Within r2SCAN+rVV10, vacancy-compensated layered hexagonal Al0.75Sc0.25N (buckling fixed at zero, 12.5 cation% Be, 4.17% of N sites vacant) (zero pressure, one Al30Sc12Be6N46 SQS) (remark: not checked against measurements) is found to have an a of 3.371 Å and a unit-cell parameter c of 4.218 Å.
Within DFT-PBEsol, Ca-Si co-doped wurtzite GaN with 16.7% Ca and 16.7% Si on the cation sites (zero pressure, one Ga32Ca8Si8N48 SQS) (remark: not checked against measurements) is found to have an a of 3.238 Å and a unit-cell parameter c of 5.211 Å.